DFT results

| crystal | space group | method | remark | result |
|---|---|---|---|---|
| MnFe2Co | P4mm | DFT-PBEsol | - | lowest ω_opt(Γ) (< 0 if imaginary) 203.8 cm^-1 |
| ordered Hf0.75Zr0.25O2 | P1 | RPBE | doubtful: it includes the strain energy of another functional's geometry | HfO2–ZrO2 mixing energy (P21/c endmembers as reference) -0.526 meV atom⁻¹ |